Y2Ag2Ga3 (C2/m) was studied in HSE06, where its volume equals 20.4 Å³/atom.

Ni4RuCo5Rh2 (Cm, monoclinic) was studied in SevenNet-0 (machine-learned potential), where its volume equals 11.7 Å³/atom.

Within HSE06+D3, Pt2S3Se (C2/m) is found to have a volume of 20.7 Å³/atom.

Within PET-MAD-S 1.6 (machine-learned potential), GaB2As2Sb (Imm2, orthorhombic) is found to have a volume of 17.6 Å³/atom.

Ru4NbHf5 (P4/mmm, tetragonal) was studied in PBEsol, where its volume equals 17.1 Å³/atom.

BiPb2Br (R-3m, rhombohedral) was studied in r2SCAN, where its volume equals 35.0 Å³/atom.

BiInCs2I6 (Fm-3m, cubic) was studied in PBEsol, where its volume equals 47.4 Å³/atom.

Within r2SCAN, HgSn5Se6 (C2/m, monoclinic) is found to have a volume of 26.6 Å³/atom.